the gas-phase dissociative ionization e⁻ + MoCpMe2 → MoCpMe⁺ + CH3 + 2 e⁻ was studied in CCSD(T)//ωB97X-D3(BJ) (remark: not checked against measurements; a ground state's spin is unsure), where its reaction threshold energy from thermochemistry at 0 K equals 8.54 eV.

the gas-phase ion-pair formation e⁻ + GeH3(hmds) → GeH3⁻ + hmds⁺ (rearranged) + e⁻ (hmds: bis(trimethylsilyl)amido) was studied in PBE0-D3(BJ)//ωB97X-D3(BJ) (remark: not checked against measurements), where its reaction threshold energy from thermochemistry at 0 K equals 7.70 eV.

Within CCSD(T)//ωB97X-D3(BJ), the gas-phase reaction e + Zn(SiCl₃)Cl → Zn(SiCl₃) + Cl⁺ + 2e (remark: not checked against measurements) is found to have a reaction threshold energy from thermochemistry at 0 K of 17.45 eV.

the gas-phase dissociative electron attachment e⁻ + ZrH(iPr)3 → ZrH(iPr)2⁻ (rearranged) + iPr was studied in PBE0-D3(BJ)//ωB97X-D3(BJ) (remark: not checked against measurements; a ground state's spin is unsure), where its reaction threshold energy from thermochemistry at 0 K equals 2.40 eV.

the gas-phase ion-pair formation e⁻ + Ti(SiMe3)(OMe)3 → Ti(OMe)3⁺ + SiMe3⁻ + e⁻ was studied in PBE0-D3(BJ)//ωB97X-D3(BJ) (remark: not checked against measurements), where its reaction threshold energy from thermochemistry at 0 K equals 7.87 eV.

Within r2SCAN-D4//ωB97X-D3(BJ), the gas-phase dissociative ionization e⁻ + AsMe2(SiMe3) → AsMe2 + SiMe3⁺ + 2 e⁻ (remark: not checked against measurements) is found to have a reaction threshold energy from thermochemistry at 0 K of 8.94 eV.

Within r2SCAN-D4//ωB97X-D3(BJ), the gas-phase dissociative ionization e⁻ + CrO2(NEtMe)2 → CrO(NEtMe)2⁺ + O + 2 e⁻ (remark: not checked against measurements; the double hybrid and the other functionals disagree) is found to have a reaction threshold energy from thermochemistry at 0 K of 12.34 eV.

the gas-phase dissociative ionization e⁻ + SeMe(NEt2) → Se(NEt2)⁺ + CH3 + 2 e⁻ was studied in r2SCAN-D4//ωB97X-D3(BJ) (remark: not checked against measurements), where its reaction threshold energy from thermochemistry at 0 K equals 9.42 eV.

the gas-phase dissociative ionization SnCl₃(hfac) + e⁻ → SnCl₃ + hfac⁺ (rearranged) + 2 e⁻ (hfac: hexafluoroacetylacetonato) was studied in ωB97M-V//ωB97X-D3(BJ) (remark: not checked against measurements), where its reaction threshold energy from thermochemistry at 0 K equals 13.01 eV.

Within B2GP-PLYP-D3(BJ)//ωB97X-D3(BJ), the gas-phase dissociative electron attachment e⁻ + SeH(OSiMe3) → Se(OSiMe3) + H⁻ (remark: not checked against measurements) is found to have a reaction threshold energy from thermochemistry at 0 K of 2.35 eV.

the reaction Cr(CO)₅(NH₃)(g) + e⁻ → Cr(CO)₅⁺(g) + NH₃(g) + 2e⁻ was studied in B2GP-PLYP-D3(BJ)//ωB97X-D3(BJ) (remark: not checked against measurements; the double hybrid and the other functionals disagree; a ground state's spin is unsure), where its reaction threshold energy from thermochemistry at 0 K equals 10.27 eV.

the gas-phase dissociative ionization e⁻ + Mg(NHMe)(NEtMe) → Mg(NHMe)⁺ + NEtMe + 2 e⁻ was studied in PBE0-D3(BJ)//ωB97X-D3(BJ) (remark: not checked against measurements), where its reaction threshold energy from thermochemistry at 0 K equals 9.85 eV.